DFT results

Ba5(PO4)3Cl (P63/m), (0001) surface
functional: r²SCAN
surface energy per unit area: 0.60 J/m^2